Compound & Case & Functional & Smallest Wiberg bond index for carboxy O atoms bound to Cu & Largest Wiberg bond index between Cu and a carboxyl O of the ligand & Wiberg index of the copper–amine nitrogen bond & Smallest Wiberg bond order among the Cu–OH2 bonds & Largest Cu–water Wiberg bond order \\
\hline
aqueous [Cu(C6H6NO6)(H2O)2]⁻ & octahedral, doublet, ligand bound by 1 amine N and 3 carboxyl O; ligand, in any protonation state: nitrilotriacetate & ωB97M-V/SMD//B3LYP-D4 with no outer waters & 0.08 & 0.21 & 0.22 & 0.05 & 0.15 \\